Formula; Symmetry; System; Method; Remark; Result
Co₂NiP₂Rh; P-62m; +2% uniaxial strain along [0001]; DFT-r2SCAN; doubtful; "density of states within about 0.4 eV of the Fermi level 0.599 states/eV per atom; spin polarisation near the Fermi level -57.07 %"
Si6C5Ge; P3m1; at 3 GPa; SCAN; -; density of states within about 0.4 eV of the Fermi level 0.130 states/eV per atom
MnNPV; Cc; -1.6% biaxial strain in the (001) plane; DFT-PBEsol; doubtful: the average over energy may be far from the value at the Fermi level itself, and can even change the other way; density of states within about 0.4 eV of the Fermi level 0.760 states/eV per atom
bilayer strontium ruthenate (Sr₃Ru₂O₇); I4/mmm; -2% uniaxial strain along [100]; DFT-PBE; -; "density of states within about 0.4 eV of the Fermi level 0.427 states/eV per atom; spin polarisation near the Fermi level -22.65 %; largest spin moment on one atom 0.981 μB; uniaxial stress, positive in tension -5.016 GPa"
TiZrSe4; P-3m1; -; rev-vdW-DF2; -; density of states within about 0.4 eV of the Fermi level 0.270 states/eV per atom
CHfNZr; Pmm2; -; DFT-PBE; -; density of states within about 0.4 eV of the Fermi level 0.355 states/eV per atom
Ni4In5Ga3; P-43m; -; DFT-r2SCAN; doubtful; density of states within about 0.4 eV of the Fermi level 0.384 states/eV per atom
NbMo3S8; Pmm2; +1.2% biaxial strain in the (010) plane; GFN1-xTB (tight binding); doubtful: it relaxed to a cell whose proportions differ from the given one's by over 8%; "density of states within about 0.4 eV of the Fermi level 0.323 states/eV per atom; energy relative to the unstrained cell 2.934 meV/atom; mean in-plane stress, positive in tension 2.005 GPa"
CSi₃Y₅; P6₃/mcm; +3.6% uniaxial strain along [1-100]; DFT-PBE; doubtful: the average over energy may be far from the value at the Fermi level itself, and can even change the other way; density of states within about 0.4 eV of the Fermi level 0.578 states/eV per atom
Ir2CoAl3; C2/m; -; DFT-PBE; doubtful; "density of states within about 0.4 eV of the Fermi level 0.327 states/eV per atom; spin polarisation near the Fermi level 16.17 %"
Ti4Ta3VC8; C2/m; -2.4% uniaxial strain along [001]; DFT-r2SCAN; doubtful: the average over energy may be far from the value at the Fermi level itself, and can even change the other way; density of states within about 0.4 eV of the Fermi level 0.322 states/eV per atom
ordered HfS₀.₅SeTe₀.₅; Cm; +1.2% uniaxial strain along [001]; DFT (LDA); doubtful; density of states within about 0.4 eV of the Fermi level 0.157 states/eV per atom